crystal & case & theory & remark & ⁶⁹Ga isotropic hyperfine coupling [MHz] & ⁶⁹Ga anisotropic hyperfine parameter b (A∥ = a + 2b) [MHz] \\
\hline
hexagonal gallium mononitride & $\mathrm{N_{i}}$-$\mathrm{Al_{Ga}}$, charge +2, spin 1/2, about C1 symmetry, nucleus: Ga with 4 N at 1.88 to 2.12 Å, 2.62 Å from the atom with the most spin & PBEsol on HSE06 geometries & the isotropic part lacks core polarization & 62.1 & 13.9 \\